We ran r2SCAN+rVV10 with HSE06 band edges on a BaO$_2$H$_2$ (001)/hexagonal GaN (10$\bar{1}$0) stack and found that its valence offset (film less substrate) is -1.77 eV and its conduction offset (film less substrate) is 1.51 eV.